Relaxed structures from a DFT study of these cases:
- C on Si's site with added H near the interface of SiO2 on 4H-SiC(11-20)
- C on Si's site near the interface of SiO2 on 4H-SiC(11-20)

They can include metastable forms and reference structures, such as a clean host or a free molecule. Learned potentials proposed many of the starting structures, and made any amorphous part.

A periodic cell (C81H5O57Si105, net moment 1 μB), relaxed in r2SCAN:
248
Lattice="10.6618 0 0 0 10.0772 0 0.455 0.5969 26.1351" pbc="T T T"
C 8.103 2.118 0.53
Si 2.804 0.16 0.624
C 2.824 2.084 0.592
C 6.417 9.524 0.62
Si 8.118 0.216 0.717
Si 4.574 5.193 0.738
C 4.551 7.082 0.667
C 10.049 7.226 0.746
Si 6.343 7.627 0.673
Si 1.02 2.639 0.775
Si 6.33 2.73 0.782
C 0.935 4.535 0.792
C 6.34 4.601 0.847
Si 9.922 5.356 0.799
C 1.085 9.518 0.758
Si 1.174 7.673 0.892
Si 9.02 2.733 2.144
Si 0.124 0.176 2.227
Si 5.447 0.155 2.167
Si 3.697 2.674 2.195
C 7.27 7.112 2.234
Si 9.046 7.775 2.24
C 3.673 9.622 2.199
C 9.013 9.662 2.232
C 5.461 2.044 2.269
C 0.119 2.06 2.267
C 3.688 4.557 2.259
C 9.029 4.624 2.284
Si 1.915 5.167 2.303
Si 7.251 5.229 2.345
Si 3.718 7.718 2.257
C 1.982 7.038 2.377
C 2.793 2.065 3.748
C 8.13 2.091 3.724
C 6.354 9.619 3.728
Si 2.798 0.172 3.752
Si 8.124 0.198 3.761
Si 1.012 2.684 3.801
Si 6.349 2.69 3.797
C 1.025 4.566 3.835
Si 4.578 5.205 3.808
Si 9.914 5.218 3.819
C 4.609 7.103 3.783
C 9.915 7.117 3.79
Si 1.035 7.723 3.829
Si 6.378 7.733 3.776
C 1.026 9.612 3.766
C 6.349 4.58 3.872
Si 0.13 0.17 5.31
Si 5.455 0.184 5.279
C 0.123 2.061 5.328
C 5.456 2.07 5.318
Si 3.682 2.691 5.303
Si 9.013 2.692 5.295
C 9.017 4.58 5.334
C 7.25 7.109 5.326
Si 3.699 7.723 5.317
Si 9.021 7.736 5.322
C 3.685 9.615 5.295
C 9.012 9.624 5.298
C 3.708 4.58 5.357
Si 1.908 5.208 5.368
Si 7.255 5.21 5.413
C 1.92 7.101 5.355
Si 2.792 0.17 6.837
Si 8.127 0.175 6.835
C 2.784 2.066 6.835
C 8.125 2.051 6.829
C 4.595 7.104 6.849
Si 6.349 7.785 6.831
C 6.338 9.653 6.816
Si 1.005 2.692 6.867
Si 6.351 2.656 6.869
C 0.976 4.58 6.894
Si 4.624 5.206 6.907
Si 9.838 5.21 6.887
C 9.902 7.11 6.862
Si 1.022 7.727 6.873
C 1.016 9.617 6.851
C 6.448 4.544 7.037
C 5.442 2.048 8.393
C 10.784 2.074 8.406
Si 3.672 2.683 8.375
Si 8.992 2.658 8.384
C 8.819 4.544 8.391
C 3.675 4.573 8.389
C 7.239 4.62 8.397
Si 1.898 5.21 8.404
H 7.245 6.245 8.381
C 1.917 7.104 8.399
C 7.249 7.341 8.376
Si 3.694 7.726 8.376
Si 9.037 7.787 8.386
C 3.677 9.612 8.376
C 9.028 9.656 8.38
Si 5.449 10.247 8.377
Si 10.795 10.265 8.391
C 6.452 4.539 9.758
C 8.119 2.047 9.931
C 2.778 2.061 9.902
Si 1.002 2.695 9.947
Si 6.346 2.653 9.925
C 0.985 4.581 9.921
Si 4.63 5.202 9.872
Si 9.846 5.208 9.897
C 4.601 7.1 9.892
C 9.91 7.107 9.909
Si 1.025 7.728 9.928
Si 6.356 7.783 9.922
C 1.008 9.622 9.931
C 6.333 9.653 9.931
Si 2.785 10.243 9.918
Si 8.123 10.248 9.923
Si 3.667 2.685 11.426
C 3.718 4.567 11.421
C 9.032 4.577 11.449
Si 1.926 5.213 11.45
Si 7.27 5.207 11.382
C 7.276 7.107 11.422
Si 3.704 7.71 11.421
C 5.438 2.074 11.482
C 10.769 2.081 11.511
Si 8.999 2.688 11.46
C 1.928 7.105 11.452
Si 9.047 7.735 11.452
C 3.675 9.603 11.454
C 9.005 9.619 11.456
Si 5.434 10.265 11.462
Si 10.78 10.258 11.475
C 2.736 2.037 12.908
C 4.647 7.038 12.894
Si 6.382 7.737 12.942
C 8.081 2.048 12.992
Si 6.33 2.695 13.028
C 1.09 4.623 13.031
C 6.379 4.577 12.953
Si 4.598 5.162 12.979
Si 9.955 5.232 12.956
C 9.954 7.114 12.994
Si 1.073 7.744 13.007
C 0.998 9.62 13.01
C 6.303 9.63 12.986
Si 2.764 10.233 12.989
Si 8.081 10.227 12.988
Si 1.019 2.726 13.059
Si 3.567 2.594 14.432
Si 8.972 2.732 14.438
Si 7.29 5.302 14.45
Si 3.858 7.68 14.396
C 9.038 4.611 14.461
C 2.075 7.207 14.529
C 7.263 7.16 14.487
Si 9.021 7.703 14.52
C 3.721 9.522 14.482
C 8.987 9.559 14.467
Si 10.697 10.218 14.514
C 5.357 2.042 14.562
C 10.718 2.038 14.586
C 3.727 4.498 14.574
Si 1.994 5.326 14.587
Si 5.45 10.221 14.58
H 8.496 9.931 15.374
H 2.864 2.082 15.624
O 4.761 7.256 15.73
O 0.957 5.049 15.81
O 6.437 4.986 15.806
O 9.701 6.924 15.845
O 3.061 9.473 15.811
O 6.201 9.46 15.835
O 5.449 2.684 15.886
Si 10.012 5.313 15.903
O 0.561 9.466 15.866
O 8.443 2.345 15.96
O 0.331 2.428 15.997
Si 4.986 4.283 15.978
Si 6.298 7.812 15.967
Si 1.783 8.404 15.962
Si 9.675 2.807 16.942
O 9.596 4.429 17.21
O 1.656 7.6 17.348
O 4.377 4.63 17.421
O 6.943 7.47 17.422
O 9.667 2.072 18.345
Si 1.726 7.794 18.948
Si 7.166 8.107 18.912
Si 4.556 4.292 18.984
O 8.607 8.863 18.971
O 5.859 9.04 19.138
O 3.299 8.055 19.219
O 3.972 2.838 19.287
O 0.625 8.917 19.35
O 6.122 4.313 19.362
O 3.749 10.45 19.62
O 1.4 6.472 19.837
Si 9.313 2.112 19.918
O 3.762 5.349 19.888
Si 4.413 9.026 19.856
Si 9.83 9.205 20.002
O 7.199 7.069 20.145
Si 3.303 1.751 20.247
O 7.763 2.446 20.168
O 1.707 1.97 20.257
O 9.683 0.658 20.465
O 10.173 3.205 20.736
Si 6.875 3.693 20.657
Si 2.474 5.706 20.791
Si 0.997 2.973 21.309
O 7.743 4.86 21.339
O 1.769 4.389 21.387
O 9.724 8.399 21.39
O 4.601 8.646 21.415
Si 7.177 6.346 21.593
O 3.715 1.793 21.807
O 5.803 3.25 21.759
O 3.018 6.613 22.024
O 5.657 6.353 22.166
Si 4.412 7.367 22.388
Si 4.998 2.212 22.676
O 8.108 7.002 22.74
O 1.015 2.308 22.795
Si 8.988 8.353 22.821
O 5.899 0.926 22.991
O 7.993 9.582 23.134
Si 7.191 0.664 23.927
O 8.074 2.03 23.937
O 4.413 7.89 23.914
O 4.536 2.906 24.048
O 10.131 8.278 23.971
O 10.039 3.776 24.057
Si 0.859 3.14 24.171
O 2.226 4.029 24.351
O 7.587 4.565 24.458
Si 8.643 3.306 24.758
Si 3.64 3.672 25.133
Si 3.965 8.35 25.385
Si 10.302 8.979 25.41
O 6.475 10.468 25.385
O 4.324 5.097 25.55
Si 7.769 5.794 25.531
O 7.45 7.417 25.48
O 0.969 9.954 25.53
O 3.873 9.989 25.486
O 9.15 10.116 25.531
O 0.761 2.456 25.642
O 9.38 5.648 25.697
O 2.476 7.742 25.71
H 6.014 2.891 25.753
H 1.915 5.533 26.058

A periodic cell (C81H5O57Si105, charge +1), relaxed in r2SCAN:
248
Lattice="10.6618 0 0 0 10.0772 0 0.455 0.5969 26.1351" pbc="T T T"
C 8.082 2.1 0.517
Si 2.784 0.143 0.614
C 2.801 2.063 0.576
C 6.4 9.502 0.609
Si 8.1 0.199 0.706
Si 6.306 2.707 0.747
Si 4.545 5.174 0.7
C 4.532 7.064 0.657
C 10.03 7.207 0.741
Si 6.323 7.609 0.653
Si 0.997 2.619 0.756
C 0.906 4.516 0.772
C 6.309 4.58 0.787
Si 9.896 5.339 0.776
C 1.067 9.5 0.756
Si 1.155 7.656 0.883
Si 8.997 2.716 2.126
Si 5.429 0.13 2.152
Si 0.105 0.16 2.219
C 5.438 2.017 2.241
Si 3.673 2.651 2.169
C 3.654 4.536 2.223
C 7.25 7.088 2.219
Si 3.699 7.697 2.242
Si 9.026 7.758 2.227
C 3.655 9.6 2.194
C 8.993 9.645 2.229
C 0.096 2.043 2.256
C 8.998 4.607 2.266
Si 1.882 5.149 2.277
Si 7.218 5.203 2.273
C 1.962 7.019 2.372
Si 2.783 0.151 3.741
C 2.767 2.043 3.731
C 8.112 2.076 3.723
C 6.344 9.589 3.723
Si 8.111 0.182 3.755
Si 0.986 2.669 3.784
Si 6.324 2.653 3.76
C 6.312 4.546 3.767
C 0.978 4.551 3.811
Si 4.539 5.181 3.758
Si 9.88 5.204 3.801
C 4.593 7.081 3.775
C 9.896 7.105 3.787
Si 1.019 7.711 3.819
Si 6.361 7.71 3.758
C 1.009 9.599 3.766
Si 0.121 0.166 5.307
C 5.43 1.999 5.29
C 0.109 2.057 5.329
Si 3.653 2.661 5.276
Si 8.997 2.683 5.292
C 3.62 4.555 5.289
C 8.987 4.572 5.348
Si 1.855 5.197 5.33
Si 7.211 5.178 5.268
C 7.247 7.073 5.319
Si 3.688 7.709 5.304
Si 9.011 7.734 5.312
C 3.67 9.592 5.298
C 8.999 9.622 5.305
Si 5.451 10.189 5.281
C 1.907 7.092 5.354
C 6.215 4.479 6.66
Si 2.791 0.173 6.838
C 2.776 2.07 6.839
C 8.104 2.068 6.849
Si 6.309 2.632 6.801
Si 4.511 5.183 6.801
Si 8.125 0.159 6.851
Si 0.99 2.696 6.865
C 0.964 4.587 6.9
Si 9.839 5.252 6.885
C 4.583 7.076 6.852
C 9.909 7.127 6.858
Si 6.368 7.637 6.865
Si 1.029 7.74 6.871
C 1.01 9.629 6.86
C 6.363 9.553 6.866
H 6.708 4.807 7.571
Si 10.781 0.192 8.399
C 5.468 2.074 8.389
C 10.749 2.11 8.417
Si 3.682 2.693 8.372
Si 8.956 2.727 8.41
C 3.7 4.584 8.384
Si 1.913 5.226 8.405
C 1.925 7.12 8.406
Si 3.7 7.742 8.376
Si 9.066 7.721 8.412
C 3.689 9.628 8.38
C 9.005 9.608 8.398
Si 5.47 10.24 8.388
C 8.829 4.701 8.48
C 7.332 6.888 8.517
C 7.514 5.393 8.841
C 6.539 4.705 9.809
C 2.793 2.083 9.904
C 8.137 2.073 9.949
Si 6.399 2.732 9.903
C 1.035 4.598 9.945
Si 4.643 5.262 9.881
C 4.604 7.135 9.904
Si 1.063 7.765 9.947
C 6.37 9.614 9.92
C 1.024 9.655 9.939
Si 2.803 10.269 9.922
Si 8.139 10.255 9.937
Si 1.015 2.709 9.957
Si 9.945 5.262 9.991
C 9.96 7.136 9.957
Si 6.378 7.726 9.961
Si 3.695 2.713 11.425
C 3.76 4.598 11.429
Si 3.728 7.75 11.446
C 5.483 2.124 11.454
C 10.795 2.109 11.527
Si 9.028 2.712 11.489
C 9.071 4.606 11.493
Si 1.97 5.245 11.477
Si 7.323 5.266 11.513
C 1.958 7.138 11.472
C 7.309 7.143 11.486
Si 9.081 7.778 11.493
C 3.702 9.641 11.46
C 9.028 9.655 11.475
Si 5.469 10.285 11.457
Si 10.805 10.289 11.493
C 2.769 2.072 12.912
C 4.675 7.073 12.912
C 8.109 2.081 13.012
Si 6.358 2.718 13.041
C 6.405 4.603 13.011
Si 4.625 5.197 13.006
Si 9.995 5.264 13.006
C 9.982 7.146 13.027
Si 1.102 7.777 13.032
Si 6.405 7.782 12.989
C 1.025 9.653 13.023
C 6.325 9.673 12.999
Si 2.791 10.268 13.002
Si 8.106 10.262 13.013
Si 1.05 2.756 13.077
C 1.127 4.654 13.054
Si 3.594 2.628 14.444
Si 3.879 7.714 14.416
Si 9.002 2.764 14.464
C 9.068 4.644 14.499
Si 7.319 5.338 14.512
C 2.1 7.238 14.546
C 7.287 7.197 14.524
C 3.742 9.557 14.495
C 9.012 9.592 14.489
Si 10.725 10.251 14.533
C 5.38 2.072 14.569
C 10.749 2.07 14.603
C 3.757 4.531 14.589
Si 2.026 5.359 14.615
Si 9.048 7.736 14.56
Si 5.469 10.256 14.6
H 8.525 9.971 15.396
H 2.886 2.114 15.631
O 4.781 7.29 15.746
O 0.989 5.078 15.833
O 3.083 9.508 15.821
O 6.222 9.496 15.849
O 5.489 2.72 15.883
O 6.459 5.026 15.858
Si 10.045 5.34 15.946
O 9.729 6.951 15.877
O 0.585 9.494 15.88
O 8.471 2.37 15.977
O 0.359 2.458 16.012
Si 5.009 4.312 16.004
Si 6.314 7.849 16
Si 1.807 8.434 15.985
Si 9.703 2.823 16.969
O 9.63 4.445 17.242
O 4.369 4.64 17.433
O 6.954 7.496 17.445
O 1.676 7.618 17.357
O 9.684 2.067 18.356
Si 7.173 8.126 18.941
Si 4.553 4.266 18.992
Si 1.742 7.781 18.965
O 8.617 8.872 18.984
O 3.991 2.793 19.249
O 3.323 8.01 19.23
O 5.862 9.059 19.157
O 6.12 4.295 19.357
O 0.642 8.905 19.368
O 3.696 10.413 19.613
O 1.403 6.45 19.83
Si 9.316 2.102 19.93
O 3.75 5.294 19.915
Si 4.41 9.015 19.865
Si 9.845 9.199 20.015
Si 3.291 1.736 20.223
O 1.701 1.994 20.232
O 7.761 2.426 20.162
O 7.199 7.076 20.159
O 9.703 0.653 20.479
O 10.161 3.204 20.746
Si 6.874 3.675 20.652
Si 2.463 5.688 20.804
Si 0.989 2.968 21.308
O 7.74 4.847 21.328
O 1.745 4.388 21.419
O 9.722 8.382 21.395
O 4.603 8.642 21.424
Si 7.174 6.329 21.596
O 3.709 1.783 21.781
O 5.806 3.232 21.757
O 3.013 6.608 22.023
O 5.653 6.339 22.167
Si 4.409 7.354 22.385
Si 4.987 2.192 22.658
O 8.108 6.973 22.748
O 1.006 2.273 22.784
Si 8.98 8.329 22.82
O 5.879 0.901 22.981
O 7.977 9.552 23.133
Si 7.172 0.638 23.913
O 8.06 2 23.925
O 4.408 7.872 23.914
O 4.514 2.879 24.032
O 10.025 3.752 24.041
O 10.124 8.256 23.971
Si 0.84 3.107 24.156
O 2.199 4.003 24.342
O 7.575 4.54 24.417
Si 8.626 3.283 24.73
Si 3.617 3.649 25.109
Si 3.947 8.335 25.375
Si 10.288 8.962 25.404
O 6.458 10.45 25.378
O 4.29 5.08 25.519
Si 7.746 5.778 25.48
O 7.432 7.404 25.461
O 0.957 9.934 25.529
O 3.854 9.973 25.48
O 9.138 10.098 25.528
O 0.736 2.429 25.632
H 5.993 2.857 25.721
O 9.354 5.633 25.678
O 2.459 7.724 25.706
H 1.887 5.51 26.037

A periodic cell (C81H5O57Si105, charge +1), relaxed in r2SCAN:
248
Lattice="10.6618 0 0 0 10.0772 0 0.455 0.5969 26.1351" pbc="T T T"
C 8.094 2.126 0.531
Si 2.792 0.171 0.615
C 2.817 2.092 0.59
C 6.406 9.534 0.614
Si 8.108 0.226 0.712
Si 4.563 5.202 0.728
C 4.538 7.091 0.661
C 10.038 7.234 0.746
Si 6.328 7.637 0.655
Si 1.012 2.647 0.767
Si 6.323 2.738 0.777
C 0.924 4.543 0.789
C 6.329 4.609 0.839
Si 9.912 5.365 0.79
C 1.074 9.527 0.755
Si 1.163 7.682 0.884
Si 9.013 2.741 2.137
Si 0.114 0.186 2.22
Si 5.434 0.17 2.154
Si 3.687 2.683 2.188
C 7.259 7.121 2.22
Si 3.702 7.728 2.241
Si 9.036 7.785 2.231
C 3.662 9.632 2.196
C 9.002 9.671 2.233
C 0.112 2.069 2.266
C 5.453 2.056 2.272
C 3.677 4.567 2.255
C 9.02 4.633 2.281
Si 1.903 5.175 2.294
Si 7.242 5.236 2.33
C 1.967 7.046 2.374
Si 2.786 0.184 3.742
C 2.788 2.075 3.75
C 8.124 2.101 3.728
Si 6.358 7.753 3.731
C 6.342 9.636 3.727
Si 8.118 0.21 3.756
Si 1.004 2.691 3.797
Si 6.344 2.699 3.794
C 1.015 4.572 3.833
Si 4.566 5.21 3.797
Si 9.904 5.221 3.815
C 4.594 7.113 3.775
C 9.897 7.124 3.792
Si 1.017 7.731 3.819
C 1.015 9.62 3.766
C 6.339 4.589 3.862
Si 0.125 0.178 5.308
Si 5.444 0.205 5.271
C 0.117 2.067 5.33
C 5.465 2.099 5.345
Si 3.674 2.697 5.305
Si 9.006 2.695 5.297
C 9.008 4.587 5.339
C 7.233 7.124 5.299
Si 3.655 7.739 5.283
Si 9.021 7.754 5.319
C 3.675 9.629 5.293
C 9.003 9.634 5.302
C 3.701 4.587 5.353
Si 1.899 5.207 5.362
Si 7.244 5.212 5.392
C 1.898 7.105 5.35
Si 6.185 7.816 6.65
Si 2.782 0.178 6.84
Si 8.131 0.162 6.846
C 2.78 2.069 6.84
C 8.12 2.052 6.848
C 4.536 7.105 6.838
C 6.338 9.625 6.837
Si 0.997 2.688 6.872
Si 6.365 2.714 6.899
C 0.983 4.577 6.896
Si 4.61 5.205 6.901
Si 9.854 5.206 6.886
C 9.898 7.104 6.864
Si 1.018 7.732 6.874
C 1.005 9.62 6.854
C 6.454 4.645 7.053
H 7.44 6.931 7.38
C 5.452 2.056 8.398
C 10.759 2.072 8.412
Si 3.672 2.683 8.38
Si 8.977 2.697 8.398
C 3.68 4.574 8.392
C 8.839 4.61 8.412
C 7.269 5.135 8.45
Si 1.901 5.204 8.411
C 1.911 7.102 8.402
Si 3.673 7.736 8.388
C 3.674 9.616 8.376
C 8.99 9.569 8.39
Si 5.444 10.247 8.388
Si 10.775 10.242 8.399
C 7.342 6.796 8.474
Si 9.097 7.677 8.451
C 6.464 4.612 9.779
C 8.12 2.041 9.931
C 2.781 2.057 9.903
Si 6.365 2.697 9.914
C 1.007 4.568 9.932
Si 4.624 5.199 9.889
Si 9.883 5.195 9.93
C 4.593 7.09 9.883
Si 6.357 7.687 9.903
C 1.01 9.618 9.934
C 6.355 9.578 9.889
Si 2.786 10.245 9.923
Si 8.124 10.227 9.929
Si 1.004 2.682 9.957
C 9.962 7.087 9.962
Si 1.054 7.727 9.953
Si 3.679 2.674 11.429
C 3.729 4.557 11.432
Si 7.281 5.199 11.419
C 7.292 7.096 11.417
Si 3.718 7.708 11.434
C 3.687 9.599 11.449
Si 5.453 10.241 11.445
C 5.462 2.07 11.457
C 10.778 2.072 11.518
Si 9.008 2.677 11.472
C 9.044 4.565 11.464
Si 1.942 5.202 11.467
C 1.95 7.097 11.465
Si 9.064 7.731 11.478
C 9.012 9.613 11.461
Si 10.787 10.253 11.487
C 2.749 2.03 12.909
C 4.662 7.03 12.895
Si 6.394 7.732 12.946
C 8.093 2.039 12.998
Si 6.342 2.682 13.03
C 1.102 4.615 13.042
C 6.39 4.565 12.972
Si 4.61 5.152 12.994
Si 9.967 5.222 12.975
C 9.966 7.105 13.01
Si 1.087 7.736 13.022
C 1.009 9.613 13.013
C 6.313 9.624 12.977
Si 2.775 10.228 12.994
Si 8.091 10.221 12.998
Si 1.031 2.718 13.069
Si 3.579 2.588 14.439
Si 8.984 2.724 14.449
Si 3.869 7.672 14.401
C 9.049 4.602 14.474
Si 7.302 5.293 14.47
C 2.087 7.198 14.536
C 7.274 7.152 14.487
Si 9.032 7.695 14.538
C 3.73 9.514 14.483
C 8.998 9.551 14.475
Si 10.708 10.212 14.523
C 5.367 2.033 14.559
C 10.731 2.03 14.594
C 3.739 4.491 14.58
Si 2.006 5.319 14.602
Si 5.458 10.214 14.581
H 8.508 9.928 15.382
H 2.873 2.073 15.627
O 4.773 7.248 15.729
O 0.968 5.041 15.82
O 6.447 4.986 15.824
O 3.073 9.467 15.809
O 6.215 9.453 15.827
O 5.469 2.68 15.878
Si 10.023 5.303 15.922
O 9.709 6.914 15.858
O 0.573 9.456 15.869
O 8.453 2.332 15.964
O 0.34 2.42 16.003
Si 4.998 4.276 15.989
Si 6.308 7.805 15.973
Si 1.796 8.396 15.973
Si 9.682 2.793 16.954
O 9.604 4.415 17.221
O 4.375 4.62 17.423
O 6.956 7.464 17.422
O 1.662 7.591 17.353
O 9.669 2.052 18.351
Si 7.17 8.101 18.916
Si 4.553 4.291 18.991
Si 1.725 7.79 18.956
O 8.608 8.86 18.971
O 5.859 9.028 19.131
O 3.296 8.059 19.22
O 3.953 2.845 19.294
O 0.622 8.914 19.349
O 6.121 4.304 19.359
O 3.765 10.454 19.619
O 1.399 6.468 19.841
Si 9.311 2.103 19.925
O 3.768 5.36 19.887
Si 4.416 9.025 19.854
Si 9.829 9.2 20.004
O 7.201 7.064 20.149
Si 3.296 1.746 20.249
O 7.76 2.438 20.171
O 1.698 1.95 20.259
O 9.681 0.651 20.478
O 10.171 3.202 20.735
Si 6.873 3.687 20.656
Si 2.475 5.702 20.792
Si 0.996 2.966 21.304
O 7.74 4.852 21.344
O 1.778 4.376 21.38
O 9.72 8.389 21.39
O 4.604 8.642 21.413
Si 7.175 6.338 21.596
O 3.702 1.792 21.812
O 5.797 3.247 21.756
O 3.016 6.607 22.029
O 5.657 6.349 22.172
Si 4.411 7.362 22.383
Si 4.989 2.211 22.671
O 8.104 6.994 22.748
O 1.006 2.306 22.796
Si 8.982 8.347 22.818
O 5.889 0.924 22.989
O 7.988 9.577 23.139
Si 7.183 0.663 23.918
O 8.068 2.028 23.939
O 4.408 7.892 23.91
O 4.533 2.906 24.049
O 10.125 8.277 23.973
O 10.031 3.783 24.059
Si 0.85 3.141 24.165
O 2.215 4.033 24.353
O 7.575 4.564 24.456
Si 8.634 3.308 24.747
Si 3.633 3.677 25.122
Si 3.952 8.357 25.372
Si 10.294 8.985 25.403
O 6.465 10.476 25.383
O 4.313 5.103 25.546
Si 7.759 5.801 25.516
O 7.437 7.424 25.471
O 0.962 9.959 25.53
O 3.862 9.996 25.483
O 9.144 10.121 25.534
O 0.752 2.459 25.641
O 9.367 5.658 25.694
O 2.465 7.748 25.708
H 6.001 2.889 25.756
H 1.905 5.539 26.053

A periodic cell (C81H5O57Si105, charge +1), relaxed in r2SCAN:
248
Lattice="10.6618 0 0 0 10.0772 0 0.455 0.5969 26.1351" pbc="T T T"
C 8.102 2.128 0.525
Si 2.801 0.173 0.611
C 2.824 2.094 0.587
Si 6.337 7.64 0.645
C 6.415 9.536 0.607
Si 8.117 0.228 0.704
Si 4.571 5.204 0.723
C 4.548 7.093 0.655
C 10.048 7.236 0.736
Si 1.02 2.649 0.763
Si 6.331 2.74 0.772
C 0.933 4.546 0.784
C 6.337 4.611 0.834
Si 9.921 5.367 0.783
C 1.083 9.529 0.75
Si 1.172 7.685 0.878
Si 5.442 0.172 2.148
Si 9.02 2.744 2.131
Si 0.123 0.188 2.215
Si 3.696 2.686 2.183
C 7.27 7.123 2.208
Si 3.712 7.73 2.235
Si 9.047 7.788 2.22
C 3.671 9.634 2.191
C 9.01 9.673 2.225
C 0.119 2.071 2.262
C 5.461 2.059 2.268
C 3.686 4.569 2.25
C 9.028 4.635 2.275
Si 1.912 5.177 2.289
Si 7.25 5.237 2.325
C 1.979 7.048 2.368
Si 2.794 0.187 3.737
Si 8.127 0.213 3.747
C 2.795 2.078 3.745
C 8.131 2.103 3.722
Si 6.37 7.754 3.715
C 6.351 9.638 3.72
Si 1.011 2.693 3.793
Si 6.352 2.703 3.79
C 1.023 4.575 3.828
Si 4.575 5.213 3.792
Si 9.914 5.224 3.807
C 4.605 7.116 3.769
C 9.913 7.126 3.777
Si 1.03 7.733 3.811
C 1.024 9.623 3.76
C 6.348 4.592 3.86
Si 0.133 0.181 5.301
Si 5.449 0.21 5.264
C 0.124 2.069 5.325
C 5.47 2.102 5.341
Si 3.679 2.7 5.301
Si 9.014 2.699 5.29
C 3.706 4.589 5.348
C 9.017 4.588 5.332
C 1.907 7.108 5.347
C 7.267 7.115 5.27
Si 3.667 7.743 5.279
Si 9.04 7.754 5.301
C 3.682 9.633 5.288
C 9.011 9.636 5.293
Si 1.904 5.211 5.358
Si 7.257 5.213 5.393
Si 6.256 7.828 6.582
Si 2.787 0.178 6.837
Si 8.137 0.176 6.833
C 2.784 2.071 6.837
C 8.125 2.062 6.838
C 4.57 7.118 6.823
C 9.9 7.105 6.845
C 6.351 9.63 6.825
Si 1 2.69 6.868
Si 6.369 2.716 6.898
C 0.985 4.579 6.892
Si 4.614 5.208 6.892
Si 9.854 5.21 6.88
Si 1.021 7.733 6.871
C 1.009 9.622 6.85
C 6.462 4.647 7.051
H 6.316 6.942 8.016
C 5.459 2.047 8.398
C 10.758 2.073 8.407
Si 3.676 2.681 8.378
Si 8.976 2.7 8.394
C 3.685 4.576 8.389
C 8.837 4.613 8.408
Si 1.903 5.205 8.408
C 1.919 7.103 8.397
Si 3.689 7.738 8.385
Si 9.018 7.687 8.377
C 3.679 9.616 8.375
C 8.981 9.579 8.375
Si 5.453 10.232 8.39
Si 10.77 10.242 8.392
C 7.278 5.134 8.45
C 7.289 6.791 8.522
C 6.464 4.605 9.788
C 8.12 2.039 9.928
C 2.779 2.056 9.9
Si 6.365 2.691 9.919
C 1 4.572 9.929
Si 4.623 5.194 9.895
Si 9.871 5.2 9.922
C 4.6 7.088 9.897
C 9.904 7.095 9.918
Si 1.025 7.725 9.933
C 1.002 9.617 9.928
C 6.359 9.564 9.903
Si 2.783 10.241 9.921
Si 8.123 10.225 9.926
Si 1 2.684 9.953
Si 6.377 7.668 10.011
Si 3.674 2.671 11.431
C 3.722 4.554 11.435
Si 7.279 5.19 11.437
Si 3.702 7.704 11.435
C 5.457 2.065 11.462
C 10.775 2.07 11.515
Si 9.005 2.674 11.471
C 9.042 4.563 11.464
Si 1.933 5.201 11.465
C 1.927 7.096 11.455
C 7.296 7.085 11.497
Si 9.059 7.729 11.479
C 3.679 9.596 11.45
C 9.008 9.611 11.46
Si 5.448 10.236 11.454
Si 10.783 10.25 11.484
C 2.744 2.027 12.91
C 4.649 7.027 12.903
C 8.088 2.036 12.998
Si 6.336 2.676 13.038
C 1.096 4.612 13.042
C 6.382 4.558 12.985
Si 4.603 5.149 13
Si 9.962 5.22 12.976
C 9.962 7.103 13.009
Si 1.079 7.734 13.022
Si 6.384 7.729 12.989
C 1.003 9.611 13.013
C 6.306 9.621 12.99
Si 2.769 10.225 12.996
Si 8.086 10.218 12.999
Si 1.026 2.716 13.069
Si 3.571 2.583 14.442
Si 8.979 2.722 14.45
Si 3.858 7.669 14.41
C 9.044 4.601 14.477
Si 7.294 5.289 14.484
C 7.266 7.149 14.519
C 2.078 7.195 14.538
Si 9.026 7.692 14.542
C 3.723 9.511 14.487
C 8.991 9.548 14.475
Si 10.702 10.209 14.522
C 5.359 2.028 14.567
C 10.726 2.028 14.593
C 3.731 4.487 14.584
Si 2 5.315 14.603
Si 5.449 10.212 14.592
H 8.501 9.925 15.38
H 2.863 2.067 15.627
O 4.762 7.246 15.74
O 0.964 5.035 15.822
O 6.44 4.976 15.836
O 3.062 9.464 15.812
O 6.203 9.451 15.841
O 5.457 2.674 15.886
Si 10.02 5.3 15.924
O 9.711 6.912 15.858
O 0.563 9.454 15.87
O 8.448 2.329 15.965
O 0.336 2.417 16.002
Si 4.988 4.271 15.996
Si 6.297 7.804 15.994
Si 1.785 8.394 15.975
Si 9.679 2.789 16.954
O 9.6 4.412 17.223
O 4.363 4.616 17.428
O 6.941 7.463 17.442
O 1.655 7.588 17.355
O 9.669 2.049 18.352
Si 7.166 8.112 18.929
Si 4.552 4.284 18.994
Si 1.727 7.789 18.957
O 8.608 8.864 18.972
O 5.858 9.047 19.139
O 3.304 8.043 19.216
O 3.983 2.823 19.291
O 0.627 8.918 19.35
O 6.12 4.319 19.361
O 3.729 10.438 19.626
O 1.396 6.472 19.847
Si 9.308 2.103 19.925
O 3.752 5.336 19.896
Si 4.411 9.022 19.855
Si 9.832 9.202 20.003
Si 3.297 1.745 20.248
O 7.757 2.442 20.164
O 7.197 7.08 20.163
O 1.702 1.976 20.252
O 9.681 0.651 20.48
O 10.165 3.202 20.738
Si 6.874 3.693 20.652
Si 2.467 5.702 20.8
Si 0.99 2.972 21.307
O 7.745 4.857 21.339
O 1.757 4.389 21.401
O 9.722 8.386 21.386
O 4.606 8.638 21.413
Si 7.178 6.34 21.602
O 3.707 1.792 21.81
O 5.8 3.253 21.755
O 3.018 6.607 22.032
O 5.659 6.344 22.178
Si 4.414 7.36 22.383
Si 4.995 2.213 22.667
O 1.009 2.301 22.794
O 8.11 6.993 22.753
Si 8.987 8.347 22.815
O 5.897 0.927 22.981
O 7.994 9.578 23.133
Si 7.19 0.665 23.911
O 8.076 2.03 23.932
O 4.417 7.895 23.909
O 4.54 2.904 24.047
O 10.135 8.28 23.966
O 10.04 3.785 24.056
Si 0.857 3.14 24.162
O 2.222 4.031 24.349
O 7.582 4.565 24.45
Si 8.641 3.31 24.741
Si 3.64 3.678 25.119
Si 3.961 8.36 25.369
Si 10.304 8.989 25.396
O 6.473 10.479 25.376
O 4.321 5.104 25.541
Si 7.767 5.803 25.509
O 7.444 7.425 25.463
O 0.972 9.962 25.524
O 3.871 9.999 25.479
O 9.153 10.123 25.527
O 0.758 2.461 25.639
O 9.375 5.661 25.688
O 2.474 7.75 25.703
H 6.008 2.89 25.752
H 1.914 5.541 26.048
